Computed values

- monoclinic hafnium oxide, Fe_i center, charge +1, spin 3/2, about Ci symmetry, nucleus: Hf with 7 O at 2.03 to 2.26 Å, 4.68 Å from the atom with the most spin, mean of 2 alike: r²SCAN on HSE06 geometries (remark: hardly checked against measurements for such a metal; the isotropic part lacks core polarization) isotropic hyperfine coupling constant of ¹⁷⁷Hf 0.86 MHz, ¹⁷⁷Hf anisotropic hyperfine parameter b (A∥ = a + 2b) 0.14 MHz